Calculated properties

According to DFT (LDA), ordered Sn0.5Si0.5S2 [I-4, no. 82] (remark: without LO-TO splitting) has a highest Γ-point phonon frequency of 529 cm-1.